compound, symmetry, system, method, Voronoi atomic spin population ρ [electrons]
diamond cubic Si, Fd-3m, "interstitial C next to interstitial C, charge -1, spin 1/2, about Cs symmetry, nucleus: Si with 1 C at 1.79 Å and 3 Si at 2.33 to 2.38 Å, 1.79 Å from the atom with the most spin", PBEsol on HSE06 geometries, 0.022